First-principles data

orthorhombic Ag$_{5}$VS$_{4}$Br$_{2}$ (space group Amm2, No. 38)
functional: r²SCAN
valence-band separation E$_{v1}$ − E$_{v2}$: 0.07 eV

cubic Li$_{6}$ZnF$_{8}$ (space group Fm-3m, No. 225)
functional: HSE
computed VBM–CBM gap: 8.68 eV

Cs4TlPb3F12 (space group Im-3m)
functional: r²SCAN
imaginary part of the interband dielectric function at 0.5 eV: 0.00
imaginary part of the interband dielectric function at 0.75 eV: 0.00
imaginary part of the interband dielectric function at 1 eV: 0.16
imaginary part of the interband dielectric function at 1.25 eV: 2.6
imaginary part of the interband dielectric function at 1.5 eV: 0.96
imaginary part of the interband dielectric function at 2 eV: 0.11

tetragonal BaPdCuSi$_{2}$ (space group I-4m2, No. 119)
functional: r²SCAN
shear modulus G: 30.1 GPa
E: 78.5 GPa
negative ratio of transverse to axial strain: 0.30
density ρ: 6.19 g/cm3
bulk modulus: 54.4 GPa
universal anisotropy index A^U: 4.3

monoclinic AgAuS$_{3}$ (space group P2$_{1}$/c, No. 14)
functional: r²SCAN
average Bader volume per Ag atom: 20.8 Å^3
average Bader volume per Au atom: 26.0 Å^3
average Bader volume per S atom: 22.0 Å^3

orthorhombic Nb$_{12}$CuSn$_{3}$ (space group Pmmm, No. 47)
functional: r²SCAN
N(E$_{F}$) with SOC: 1.22 per eV per atom

rhombohedral Fr$_{3}$Os$_{2}$O$_{8}$ (space group R-3m, No. 166)
functional: HSE
computed smallest direct gap: 0.17 eV

LaNi5P2 (space group Immm)
functional: r²SCAN
reflectance (λ = 450 nm): 41 %
reflectance (λ = 550 nm): 47 %
reflectance (λ = 633 nm): 51 %
reflectance (λ = 650 nm): 52 %

monoclinic Al$_{2}$SeSBr$_{2}$ (space group Cm, No. 8)
functional: r2SCAN+rVV10
volume: 27.1 Å³ per atom

trigonal LaMgPd$_{2}$P$_{2}$ (space group P-3m1, No. 164)
functional: r²SCAN
bare Drude plasma energy: 3.83 eV
minimum unscreened ħω_p over polarizations: 2.27 eV
first (lowest) plasmon energy: 15.35 eV
solar absorptance of an opaque sample: 53 %
visible light transmittance of a 10 nm film: 45 %
hyperbolic bandwidth: 0.00 eV

orthorhombic RbTl$_{4}$Br$_{2}$Cl$_{3}$ (space group Immm, No. 71)
functional: r2SCAN+rVV10
normalized first moment of the occupied Br 4p projected density of states about the VBM: -1.85 eV
number of electrons in occupied 3p states per Cl atom: 5.6
normalized first moment of the occupied Cl 3p projected density of states about the VBM: -2.15 eV

orthorhombic LaGdNi$_{4}$In$_{2}$ (space group Pmm2, No. 25)
functional: r²SCAN
spontaneous magnetization: 0.56 T
spin polarisation P(E$_{F}$): 3 %

tetragonal ZrWO$_{4}$ (space group I4$_{1}$/amd, No. 141)
functional: r2SCAN+U
N$_{V}$ (300 K): 4.1e+20 per cm³
E(VB) − E(VB−1) in the spin channel of the valence-band maximum: 0.00 eV
magnitude of the VBM offset between spin channels: 1.16 eV

MgTiAl2 (space group P4/mmm)
functional: r²SCAN
principal component of the electric field gradient at the magnesium site: 0.99 ×10²¹ V/m²
EFG asymmetry parameter η at the Mg site: 0.00
magnitude of e²qQ/h at the Mg site: 4.78 MHz
highest Mg NQR frequency: 1.43 MHz
principal component of the electric field gradient at the titanium site: 0.25 ×10²¹ V/m²
EFG asymmetry parameter η at the Ti site: 0.00

cubic PdAuSi (space group F-43m, No. 216)
functional: r²SCAN
distance between the nearest gold and silicon atoms: 2.52 Å
distance between the nearest palladium and silicon atoms: 2.52 Å

tetragonal MnPdAl$_{2}$ (space group P4/mmm, No. 123)
functional: r²SCAN
plasma energy ħω_p: 6.55 eV
Fermi-surface rms average of v$_{F}$: 7.57 ×10⁵ m/s
resistivity–mean free path product (ρλ): 9.48 ×10⁻¹⁶ Ω m²
ħω_p,min: 6.21 eV
largest intraband plasma frequency: 7.18 eV
product of resistivity and electron mean free path along the most favourable axis: 7.74 ×10⁻¹⁶ Ω m²

BaRhNbO6 (space group C2)
functional: r²SCAN
remark: Some of its fitted couplings may be false, so none of these values can be relied on
⟨μ$_{spin}$(Rh)⟩ including induced moments: 2 Bohr magnetons

Zn2(O2)F4 (space group C2/m)
functional: r2SCAN+rVV10
number of electrons in occupied 3d states per Zn atom: 10
normalized first moment of the occupied Zn 3d projected density of states about the VBM: -4.65 eV
number of electrons in occupied 2p states per O atom: 3.7
normalized first moment of the occupied O 2p projected density of states about the VBM: -4.72 eV
number of electrons in occupied 2p states per F atom: 5.8
normalized first moment of the occupied F 2p projected density of states about the VBM: -4.37 eV

monoclinic Li$_{3}$PaI$_{7}$ (space group Cm, No. 8)
functional: r2SCAN+rVV10
mean Bader charge on lithium atoms: 0.90 e
mean Bader charge on protactinium atoms: 2.12 e
mean Bader charge on iodine atoms: -0.69 e

tetragonal Ca$_{2}$Ni$_{4}$Ge$_{3}$P (space group P-4m2, No. 115)
functional: r²SCAN
hyperbolic bandwidth: 0.00 eV
average imaginary part of the interband relative permittivity (800–2500 nm): 37

rhombohedral Mn$_{2}$Fe$_{3}$W(PO$_{4}$)$_{6}$ (space group R3, No. 146)
functional: r2SCAN+U
density of states effective mass for electrons: 13 m_e
effective density of states at the conduction band edge at 300 K: 1.2e+21 per cm³
energy distance to the next-lowest conduction band with the same spin orientation: 0.00 eV
energy distance to the bottom of the conduction band of opposite spin: 0.21 eV
DOS effective mass m*$_{DOS}$ (holes): 16 m_e
N$_{V}$ (300 K): 1.5e+21 per cm³

Ca3AsBr2Cl (space group P4/mmm)
functional: r2SCAN+rVV10
computed VBM–CBM gap: 1.97 eV

tetragonal CsK$_{2}$NbO$_{4}$ (space group I-42m, No. 121)
functional: r²SCAN
valence-band separation E$_{v1}$ − E$_{v2}$: 0.00 eV

tetragonal TiAgZn$_{2}$ (space group P4/mmm, No. 123)
functional: r²SCAN
distance between the nearest silver and zinc atoms: 2.77 Å
distance between the nearest titanium and zinc atoms: 2.78 Å